Computed values

When interstitial Zn in cubic Y2O3 (Ia-3) (in the growth that favours it most, with chemical potentials relative to the elements of 0 eV for Zn) is calculated with r2SCAN with HSE06 band edges (remark: a lower state may be missing; the guest may have taken a host atom's site; not checked against measurements), the formation energy with Fermi level at valence band top (charge -2) is 14.47 eV. We ran r2SCAN with HSE06 band edges on the B(Hf) defect in ordered Hf0.5Zr0.5O2 (#4) (ordered alloy, Δμ_B = 0 eV and Δμ_Hf = 0 eV relative to the elemental phases) (remark: not checked against measurements) and found that its formation energy with Fermi level at valence band top (charge +3) is 4.92 eV, its formation energy with Fermi level at valence band top (charge +2) is 5.47 eV, its formation energy with Fermi level at valence band top (charge +1) is 6.23 eV, its formation energy with Fermi level at valence band top (charge -1) is 8.54 eV and its formation energy with Fermi level in mid gap is 5.69 eV. We ran r2SCAN with HSE06 band edges on the Cr(i) defect in wurtzite AlN (#186) (dopant-favourable growth limit, μ_Cr − μ_Cr(elemental) = 0 eV) (remark: a lower state may be missing; an unsure finite-size correction; not checked against measurements) and found that its formation energy with Fermi level at valence band top (charge +4) is -0.65 eV, its formation energy with Fermi level at valence band top (charge +3) is -1.16 eV, its formation energy with Fermi level at valence band top (charge +2) is 0.84 eV and its formation energy with Fermi level in mid gap is 6.43 eV. We ran r2SCAN with HSE06 band edges + a polaron self-interaction correction on the B(Sn) defect in rutile SnO2 (under the most favourable growth conditions for the dopant, Δμ_B = -4.7 eV and Δμ_Sn = -3.41 eV relative to the elemental phases) (remark: not checked against measurements) and found that its formation energy with Fermi level at valence band top (charge 0) is 4.47 eV and its formation energy with Fermi level in mid gap is 4.47 eV.